DFT results

| crystal | system | theory | remark | activation barrier from the separately adsorbed reactants [eV] |
|---|---|---|---|---|
| reaction Ru(acac)2(CO)2* + O* → Ru(acac)(CO)2* + CH3C(O)2CHC(CH3)O* on Ru(10-15) | acac: acetylacetonate | r²SCAN+rVV10//rev-vdW-DF2 | the same calculation in rev-vdW-DF2 missed its lab check; a much lower path may exist; DFT didn't follow the whole path | 1.50 |
| the reaction C2H4* + O* → CH2CH* + OH* on Mo(111) | - | r²SCAN+rVV10//rev-vdW-DF2 | the same calculation in rev-vdW-DF2 missed its lab check | 1.19 |